crystal; system; method; remark; peak energy of the proposed reaction pathway with respect to the gaseous reactant [eV]
MoOCl4* → MoOCl3* + Cl* on Mo(110) precovered with 5.3 NH/nm²; 1.12 nm² cell; RPBE//rev-vdW-DF2; "the layer rearranges into a higher form than its reference, and a lower one may exist; no saddle, as the path falls straight to the products"; -3.25